DFT results

We ran HSE06 ΔSCF on a C atom (bonded to 1 H at 1.10 Å and 3 Si at 1.81 to 1.84 Å; bonded to the added H; 0.7 Å into the 4H-SiC from the interface) at interstitial H (charge -1; 1.7 Å into the 4H-SiC from the interface) in a stack of SiO2 film on (1-100)-oriented 4H-SiC (remark: atoms' shifts narrowly missed their lab check; one small model of the interface) and found that its C 1s BE shift vs. the same atom without the defect is -2.41 eV. When a C atom (in C2H6N; bonded to 3 H and N; one of 2 alike) of the adsorbed product of the step Ti(NMe2)4 → Ti(NMe2)3* + NMe2* on bare Mo(110) surface (at a coverage of 0.89/nm²) is calculated with PBEsol ΔSCF on r²SCAN+rVV10 geometries (remark: not checked against measurements; the product may have lower forms), the core-level C 1s binding-energy shift (relative to C bonded to 3 H and N in gaseous Ti(NMe2)4, a mean over 8 such atoms, after adding the adsorbate-free surface's work function) is -0.67 eV. We ran PBEsol ΔSCF on r²SCAN+rVV10 geometries on a C atom (in CH3; bonded to 3 H, and to Ge of the surface) of reacted GaMe3 (split into C2H6ClGa (with Cl from the slab, on Cl) and CH3 (on Ge)) on Cl-terminated Si0.5Ge0.5(100)-(2×1) (one Cl per dimer atom) (at a coverage of 0.82/nm²) (remark: not checked against measurements; one random arrangement of the alloy; other products may be lower) and found that its chemical shift ΔE_b of the C 1s core level relative to C with 3 H and one Ga as bonded neighbours in an isolated Ga(CH3)3 molecule is -0.31 eV. When a C atom (bonded to O and Mo, and to O of the surface) of intact adsorbed Mo(CO)6 on clean MgO(100) surface (at a coverage of 0.71/nm²) is calculated with HSE06 ΔSCF on r²SCAN+rVV10 geometries (remark: not checked against measurements; a bond of the surface opens; less sure, as electrons probably drifted into a level that the hole pulls down), the C 1s XPS chemical shift vs. C bonded to O and Mo in gaseous molybdenum hexacarbonyl is -2.06 eV.